Simulation summary

Calculations on wurtz-stannite Ag2CdS4Si (under +1.2% shear between [010] and [100]) with r2SCAN meta-GGA yield a wavenumber of the lowest-lying optical phonon at the Brillouin zone centre (negative if imaginary) of 31.55 1/cm.
With DFT (PBEsol), we obtain for wolframite-type GaTaO4 in P2/c a wavenumber of the lowest-lying optical phonon at the Brillouin zone centre (negative if imaginary) of 113.3 1/cm, an ε∞ (isotropic average) of 5.076, an average lattice thermal conductivity at room temperature of 8.948 W/(m·K), a mean phonon thermal conductivity κph at room temperature, excluding phonon-isotope scattering of 8.968 W/(m·K) and a long-wavelength index of refraction (isotropic average) of 2.253.